With r²SCAN+rVV10, we obtain for HgSe2 (Pa-3) a formation energy from the elements of -0.07 eV atom⁻¹.
With r²SCAN, we obtain for Ca2Pd6Be (Fm-3m) a formation energy from the elements of -0.66 eV atom⁻¹.
With r²SCAN+rVV10, we obtain for ClF (chlorine monofluoride) (I4mm) a formation energy from the elements of -0.39 eV atom⁻¹.
Calculations on Mn10FeGe9N20 (I-4) with r²SCAN yield a formation energy from the elements of -0.39 eV atom⁻¹.
With r²SCAN, we obtain for LuAP perovskite a formation energy from the elements of -3.61 eV atom⁻¹.
Calculations on Ca4MgHgAs4 (P21) with r²SCAN yield a formation energy from the elements of -1.14 eV atom⁻¹.
With r²SCAN+rVV10, we obtain for MoAs2Te2 (R3m) a formation energy from the elements of -0.18 eV atom⁻¹.
With r²SCAN, we obtain for Zr2Nb3In (P4/mmm) a formation energy from the elements of -0.12 eV atom⁻¹.
With r²SCAN+U, we obtain for LuCuO2 (R-3m) a formation energy from the elements of -2.66 eV atom⁻¹.
With r²SCAN, we obtain for MgSn2Sb3 (Immm) a formation energy from the elements of -0.04 eV atom⁻¹.
With HSE06+D3, we obtain for BaBiO2I (I41/amd) a formation energy from the elements of -1.96 eV atom⁻¹.
Calculations on Cs4Te3S3 (P21) with r²SCAN+rVV10 yield a formation energy from the elements of -1.00 eV atom⁻¹.
Calculations on La3AgIn2Se8 (Pmc21) with r²SCAN yield a formation energy from the elements of -1.48 eV atom⁻¹.
Calculations on CsGeCl3 (cesium germanium chloride) (Cmc21) with r²SCAN+rVV10 yield a formation energy from the elements of -1.60 eV atom⁻¹.
With r²SCAN, we obtain for Nb2AsSe2 (P63/mmc) a formation energy from the elements of -0.92 eV atom⁻¹.
Calculations on TiTaW2 (Fm-3m) with r²SCAN yield a formation energy from the elements of 0.01 eV atom⁻¹.